Computed values

- Li4SrBi2 (P63/mmc), temperature: 600, bands: hse06, doping: 20: Boltzmann transport at a constant relaxation time (r2SCAN's bands fitted to HSE06's, with spin-orbit coupling) p-type Seebeck coefficient S (CRTA, p = 10²⁰ cm⁻³, T = 600 K) 102 uV/K, hole conductivity effective mass m*c (p = 10²⁰ cm⁻³, T = 600 K) 0.38 m_0, Fermi surface complexity factor at 600 K for a hole concentration of 10²⁰ cm⁻³ 1.1, maximum p-type power factor at 600 K (τ = 10 fs) 7.7 μW/(cm K²), maximum p-type power factor along the best axis at 600 K (τ = 10 fs) 19.6 μW/(cm K²), thermoelectric power factor (PF) anisotropy ratio, best/worst axis, with hole doping optimised for the best axis (T = 600 K) 2.1
- ordered BiI₀.₅Cl₀.₅ (C2/m), temperature: 600, bands: hse06, doping: 20: Boltzmann transport at a constant relaxation time (r2SCAN's bands fitted to HSE06's, with spin-orbit coupling) p-type Seebeck coefficient S (CRTA, p = 10²⁰ cm⁻³, T = 600 K) 91 uV/K, hole conductivity effective mass m*c (p = 10²⁰ cm⁻³, T = 600 K) 0.43 m_0, Fermi surface complexity factor at 600 K for a hole concentration of 10²⁰ cm⁻³ 0.8, maximum p-type power factor at 600 K (τ = 10 fs) 5.3 μW/(cm K²), maximum p-type power factor along the best axis at 600 K (τ = 10 fs) 14.6 μW/(cm K²), thermoelectric power factor (PF) anisotropy ratio, best/worst axis, with hole doping optimised for the best axis (T = 600 K) 294.8
- Li₄SrSb₂ (R-3m), temperature: 600, bands: hse06, doping: 20: Boltzmann transport at a constant relaxation time (r2SCAN's bands fitted to HSE06's, with spin-orbit coupling) p-type Seebeck coefficient S (CRTA, p = 10²⁰ cm⁻³, T = 600 K) 140 uV/K, hole conductivity effective mass m*c (p = 10²⁰ cm⁻³, T = 600 K) 0.50 m_0, Fermi surface complexity factor at 600 K for a hole concentration of 10²⁰ cm⁻³ 1.3, maximum p-type power factor at 600 K (τ = 10 fs) 12.0 μW/(cm K²), maximum p-type power factor along the best axis at 600 K (τ = 10 fs) 14.2 μW/(cm K²), thermoelectric power factor (PF) anisotropy ratio, best/worst axis, with hole doping optimised for the best axis (T = 600 K) 1.8
- YAgTe2 (P3m1), temperature: 600, bands: hse06, doping: 20: Boltzmann transport at a constant relaxation time (r2SCAN's bands fitted to HSE06's, with spin-orbit coupling) p-type Seebeck coefficient S (CRTA, p = 10²⁰ cm⁻³, T = 600 K) 167 uV/K, hole conductivity effective mass m*c (p = 10²⁰ cm⁻³, T = 600 K) 0.50 m_0, Fermi surface complexity factor at 600 K for a hole concentration of 10²⁰ cm⁻³ 1.9, maximum p-type power factor at 600 K (τ = 10 fs) 16.5 μW/(cm K²), maximum p-type power factor along the best axis at 600 K (τ = 10 fs) 20.2 μW/(cm K²), thermoelectric power factor (PF) anisotropy ratio, best/worst axis, with hole doping optimised for the best axis (T = 600 K) 1.4
- lead telluride (PbTe) (P6₃/mmc), temperature: 600, bands: hse06, doping: 20: Boltzmann transport at a constant relaxation time (r2SCAN's bands fitted to HSE06's, with spin-orbit coupling) p-type Seebeck coefficient S (CRTA, p = 10²⁰ cm⁻³, T = 600 K) 189 uV/K, hole conductivity effective mass m*c (p = 10²⁰ cm⁻³, T = 600 K) 0.49 m_0, Fermi surface complexity factor at 600 K for a hole concentration of 10²⁰ cm⁻³ 2.7, maximum p-type power factor at 600 K (τ = 10 fs) 47.5 μW/(cm K²), maximum p-type power factor along the best axis at 600 K (τ = 10 fs) 120.3 μW/(cm K²), thermoelectric power factor (PF) anisotropy ratio, best/worst axis, with hole doping optimised for the best axis (T = 600 K) 8.1
- ordered Na₀.₂₅Li₀.₇₅H (P4/mmm), temperature: 600, bands: hse06, doping: 20: Boltzmann transport at a constant relaxation time (r2SCAN's bands fitted to HSE06's, with spin-orbit coupling) p-type Seebeck coefficient S (CRTA, p = 10²⁰ cm⁻³, T = 600 K) 351 uV/K, hole conductivity effective mass m*c (p = 10²⁰ cm⁻³, T = 600 K) 0.77 m_0, Fermi surface complexity factor at 600 K for a hole concentration of 10²⁰ cm⁻³ 9.8, maximum p-type power factor at 600 K (τ = 10 fs) 104.3 μW/(cm K²), maximum p-type power factor along the best axis at 600 K (τ = 10 fs) 131.1 μW/(cm K²), thermoelectric power factor (PF) anisotropy ratio, best/worst axis, with hole doping optimised for the best axis (T = 600 K) 1.5
- zirconium dichloride (ZrCl₂) (C2/m), temperature: 600, bands: hse06, doping: 20: Boltzmann transport at a constant relaxation time (r2SCAN's bands fitted to HSE06's, with spin-orbit coupling) p-type Seebeck coefficient S (CRTA, p = 10²⁰ cm⁻³, T = 600 K) 300 uV/K, hole conductivity effective mass m*c (p = 10²⁰ cm⁻³, T = 600 K) 1.51 m_0, Fermi surface complexity factor at 600 K for a hole concentration of 10²⁰ cm⁻³ 1.9, maximum p-type power factor at 600 K (τ = 10 fs) 28.9 μW/(cm K²), maximum p-type power factor along the best axis at 600 K (τ = 10 fs) 60.5 μW/(cm K²), thermoelectric power factor (PF) anisotropy ratio, best/worst axis, with hole doping optimised for the best axis (T = 600 K) 10.8